compound & symmetry & system & method & atomic volume [Å^3/atom] \\
\hline
chalcopyrite BeSiAs2 & #122 & - & r2SCAN+rVV10 & 18.8 \\
MgTaSbO6 & #31 & - & r2SCAN+rVV10 & 11.2 \\
Te10S2O11 & Pmn21 & no spin & r2SCAN+rVV10 & 20.1 \\
Hf4CoPd5Sn4 & #111 & - & PBEsol & 18.5 \\
Ba4SiP4 & #114 & - & LAK & 33.0 \\
Sc3Zr3Si2P4S24Cl & #1 & - & r2SCAN+rVV10 & 23.1 \\
Ti2InC2 & #139 & - & r2SCAN & 12.7 \\
Pd2HfO6 & Pnnm & - & r2SCAN & 11.2 \\
In2SnO5 & P1 & - & r2SCAN+rVV10 & 12.3 \\
CsMgBe3F9 & P-6c2 & - & r2SCAN & 13.7 \\
Li2CuFeO4 & #119 & - & r2SCAN+U & 8.7 \\
Li2BeCl4 & #122 & - & r2SCAN & 19.8 \\
La2Co4Cu5Ag & #65 & - & r2SCAN & 15.7 \\
Zr(HPO4)F2 & #2 & - & r2SCAN+rVV10 & 13.0 \\
Ag2CdSiS4 & #121 & - & r2SCAN+rVV10 & 21.9 \\
LiTl2CuSiTe4 & #8 & - & r2SCAN+rVV10 & 28.0 \\
Ag2TaXeF11 & Cm & - & r2SCAN+rVV10 & 14.9 \\
ScCo5Si2 & #123 & - & PBEsol & 11.2 \\
Y3NiO6 & #55 & - & r2SCAN+U & 13.7 \\
NaTi(HF2)F4 & #15 & - & HSEsol & 16.4 \\
Li3NiMnAlMo2O8 & #21 & - & r2SCAN+U & 9.6 \\
CrTiF8 & I41/a & - & r2SCAN+U+rVV10 & 12.2 \\
Y3AlSb4 & #62 & - & r2SCAN+rVV10 & 28.9 \\
Zn4PF5 & P2 & - & r2SCAN+rVV10 & 13.0 \\
V2AgAl & P4/nmm & - & r2SCAN & 15.1 \\
Li2Ti2VN5 & #36 & - & r2SCAN & 10.7 \\
VCu & #123 & - & r2SCAN & 12.7 \\
Ga2ZrO3 & #14 & - & r2SCAN & 13.7 \\
In2Ge2Te5 & #11 & - & r2SCAN+rVV10 & 31.5 \\
Cs6Te2S & P-31m & - & r2SCAN+rVV10 & 52.6 \\
Sc3MgPtP5 & P-3m1 & - & r2SCAN+rVV10 & 18.2 \\
As2TeSeS & #14 & - & optB86b-vdW & 25.7 \\